Simulation summary

compound	space group	system	functional	remark	result
TlC₄O₂F₂	P-1, No. 2	-	DFT (r2SCAN)	-	first-neighbor distance r(C–O) 1.25 Å; first-neighbor distance r(C–F) 1.33 Å; distance between nearest carbon atoms 1.39 Å; first-neighbor distance r(Tl–O) 2.76 Å
cubic ZrO2	Fm-3m	Zr 3d5/2 core level	hybrid DFT (HSE06)	-	VBM-referenced binding energy (BE) 178.66 eV
SrSc₂O₄	Cmcm, No. 63	conduction-band electrons	r2SCAN + spin-orbit coupling	-	Seebeck coefficient (1e+18 cm⁻³ doping, 900 K) -619 uV/K; Seebeck coefficient (1e+19 cm⁻³ doping, 900 K) -422 uV/K; Seebeck coefficient (1e+20 cm⁻³ doping, 900 K) -230 uV/K; Seebeck coefficient (1e+21 cm⁻³ doping, 900 K) -82 uV/K
KSmGeSe₄	P2₁, No. 4	-	r2SCAN+rVV10 and r2SCAN	-	largest squared electromechanical coupling factor for thickness-shear vibration 0.9 %; maximum e31,f 0.14 C m⁻²; maximum energy harvesting figure of merit 0.23 GPa
TiSnGeO₆	P-31c, No. 163	at 300 K	DFT (r2SCAN)	-	lattice component of thermal conductivity (κl) 16 W m⁻¹ K⁻¹; κ_lat without phonon-isotope scattering 16 W m⁻¹ K⁻¹; lattice thermal conductivity at a grain size of 100 nm 8.3 W m⁻¹ K⁻¹; thermal diffusivity α (lattice only) 5.5 mm²/s; ρc_v 2.85 MJ/(m³ K); anharmonic linewidth/frequency (heat-capacity-weighted, %) 1.5
Ba₃Sr₉Al₄O₁₆F₄	P422, No. 89	-	DFT (r2SCAN)	-	vibrational contribution to the free energy at 50 K 55 meV per atom; vibrational contribution to the free energy at 100 K 53 meV per atom; vibrational contribution to the free energy at 200 K 40 meV per atom; vibrational contribution to the free energy at 298 K 19 meV per atom; vibrational contribution to the free energy at 600 K -83 meV per atom; vibrational contribution to the free energy at 1000 K -276 meV per atom
SrMgSn	Pnma	Sn 3d5/2 core level	hybrid DFT (HSE06)	The crystal has few states at the Fermi level, so the lifted electron may raise that level in the supercell, and the energy with it. In r2SCAN such crystals' lines lay up to 0.8 eV above those with the electron taken out	EB referred to the Fermi level 482.01 eV
ScSbSe₃	R3m, No. 160	at 600 K	r2SCAN+rVV10	-	3rd-order/2nd-order force ratio in percent for thermal displacements with classical statistics 26; 100 × τ_4ph⁻¹/τ_total⁻¹ for heat-carrying modes 11; 100 × κC/(κP + κC) 12
Gd₃MnAlS₇	P6₃, No. 173	-	DFT (r2SCAN)	-	root-mean-square displacement of Gd along one axis at 298 K 0.091 Å; root-mean-square displacement of Mn along one axis at 298 K 0.098 Å; root-mean-square displacement of Al along one axis at 298 K 0.088 Å; root-mean-square displacement of S along one axis at 298 K 0.089 Å
Bi₂MgTiO₆	R3, No. 146	-	DFT (r2SCAN)	-	mean onsite force constant of the bismuth atoms 182 N/m; mean onsite force constant of the magnesium atoms 164 N/m; mean onsite force constant of the titanium atoms 345 N/m; mean onsite force constant of the oxygen atoms 166 N/m
Ag₂PdSnF₈	P-1, No. 2	-	r2SCAN + spin-orbit coupling	The undoped crystal's own electrons and holes change the coefficient by 10 μV/K or more up to 10¹⁸ per cm³ at 900 K, and the second set's often at heavier doping and lower temperature too. Those values hang on the gap, and on giving electrons and holes the same relaxation time. r2SCAN usually makes a gap too narrow. HSE06 gives these bands a gap of 2.94 eV; The holes are so heavy that they may hop rather than move in bands, which the calculation assumes	undoped conductivity σ divided by scattering time τ at 600 K 5.4e-05 ×10¹⁸ per Ω m s; undoped conductivity σ divided by scattering time τ at 900 K 0.0047 ×10¹⁸ per Ω m s
CuAuGa4	P4/mmm	-	DFT (r2SCAN)	-	root-mean-square displacement of Cu along one axis at 0 K 0.045 Å; root-mean-square displacement of Au along one axis at 0 K 0.037 Å; root-mean-square displacement of Ga along one axis at 0 K 0.046 Å
K₂ZnP₄O₁₂	Cc, No. 9	-	DFT (r2SCAN)	-	longitudinal e_max 0.27 C m⁻²; effective d33 along the optimum direction 4.6 pC/N; maximum shear piezoelectric charge constant 6.5 pC/N; absolute value of the hydrostatic piezoelectric modulus dh 2.6 pC/N; highest longitudinal piezoelectric coefficient g 64.6 mV m/N; highest electromechanical coupling constant K² (thickness mode) 1.3 %
tetragonal Rb₂KScF₆	-	-	DFT (r2SCAN)	-	ε∞ 2.06; vibrational part of the static dielectric constant 5.78; RI 1.44; birefringence 0.006; normal-incidence reflectance below the band gap 0.032; optical polarizability 11.3 Å³ per formula unit
SO₃	P2₁/c, No. 14	-	r2SCAN+rVV10	-	average S vibrational frequency ωav 638 cm⁻¹; average O vibrational frequency ωav 523 cm⁻¹
ZnNi₄O₅	Immm, No. 71	at 300 K	r2SCAN+U	-	3rd-order/2nd-order force ratio in percent for thermal displacements with classical statistics 17; 100 × τ_4ph⁻¹/τ_total⁻¹ for heat-carrying modes 8; 100 × κC/(κP + κC) 3